Computed values

CoPtAl2 in P21, No. 4 by r2SCAN meta-GGA → mean distance from Pt to its 7 nearest neighbours 2.567 Å, mean distance from Co to its 7 nearest neighbours 2.534 Å